SrAuBi [P-6m2, no. 187] by PET-OMat-S (machine-learned potential) -> enthalpy of formation -0.7 eV atom⁻¹
Hf3Zr3FeBi2 [P-62m, no. 189], Ta-for-Zr substitution, 11.1% Ta by r2SCAN -> lattice parameter a 7.822 Å, unit-cell edge length c 3.665 Å, ⟨dNN⟩ (dopant site, 13-fold coordination) 3.237 Å, per-atom volume change ΔV/V0 -0.534 %